{"formula": "YAl2", "sg": "Fd-3m", "case": "Y–vacancy pair on the Al sublattice", "xc": "r2SCAN + transition-state theory with r2SCAN vibrations", "remark": "this method missed its lab check on diffusion in compounds", "log₁₀ of the defect's own diffusivity (cm²/s, not multiplied by defect concentration) at 300 °C": -16.7}
{"formula": "Ni3Si", "sg": "Pm-3m", "case": "missing Ni atom", "xc": "r2SCAN + transition-state theory with r2SCAN vibrations", "remark": "this method missed its lab check on diffusion in compounds; uses lower magnetic states in which it wasn't relaxed", "log₁₀ of the defect's own diffusivity (cm²/s, not multiplied by defect concentration) at 300 °C": -11.0}
{"formula": "Al2Ti", "sg": "Cmmm", "case": "Al-Ti divacancy, with the a axis shorter than b", "xc": "PBEsol + transition-state theory with r2SCAN vibrations", "remark": "the same calculation in r2SCAN missed its lab check on diffusion in compounds; a lower path may exist", "log₁₀ of the defect's own diffusivity parallel to b (cm²/s, not multiplied by defect concentration) at 300 °C": -14.9}
{"formula": "YSi", "sg": "Cmcm", "case": "missing Y atom", "xc": "PBEsol + transition-state theory with r2SCAN vibrations", "remark": "the same calculation in r2SCAN missed its lab check on diffusion in compounds; a lower path may exist", "log₁₀ of the defect's own diffusivity parallel to b (cm²/s, not multiplied by defect concentration) at 300 °C": -23.9}